Calculated properties

HSE06 hybrid DFT predicts that a complex of interstitial lithium and substitutional iron on the gallium site (Li$_\text{i}$–Fe$_\text{Ga}$) in wurtzite gallium mononitride in P6$_{3}$mc (charge +1, spin 5/2, about Cs symmetry, nucleus: Ga with 4 N at 1.94 to 1.95 Å, 3.19 Å from the atom with the most spin) (remark: the isotropic part lacks core polarization) has an A$_{iso}$(⁶⁹Ga) of 4.83 MHz and a ⁶⁹Ga anisotropic hyperfine parameter b (A∥ = a + 2b) of 1.08 MHz.